Calculations on an O vacancy with added 2 H near the interface of amorphous Hf0.5Zr0.5O2 on amorphous SiO2 (1.2 Å into the amorphous Hf0.5Zr0.5O2 from interface 1) with HISS (remark: one site in one model; a metastable level in HSE06; the passivant doesn't stay bonded at the defect; a nearby site is lower; a lower state of another sort isn't counted; its depth differs with its charge; the same calculation in HSE06 missed its lab check) yield a transition level above valence band of amorphous Hf0.5Zr0.5O2 (+4/+3) of 4.90 eV.